Crystal, Space group, Theory, ΔE_f [eV per atom]
Cu2HgSnTe4, No. 62, PBEsol, -0.07